Ru(0001)-(2×2)-O (0.25 ML, hcp sites), tetrakis(dimethylamido)hafnium adsorbed on a full inhibitor layer of (dimethylamino)trimethylsilane (bound by SiMe3(NMe2) → SiC3H9* + C2H6N*; 1.1 per nm²), less one molecule per cell,, 1.76 nm² cell by rev-vdW-DF2//r²SCAN+rVV10 (remark: not checked against measurements) -> molecular ΔE_ads (negative for binding) -2.37 eV
non-crystalline HfO2 with 6.7 surface OH groups per square nanometer, HfCl4 adsorbed on a full inhibitor layer of benzoic acid (bound by PhCOOH + OH* → C7H5O2* + H2O; 5.0 per nm²), 1.19 nm² cell, gas at 10 Pa by transition-state theory on ωB97M-V//r²SCAN+rVV10 (remark: not checked against measurements; one patch of a glass that a learned potential made; with estimated vibrations) -> log10(θ) at adsorption-desorption equilibrium for the intact molecule, 250 °C, reactions ignored -8.7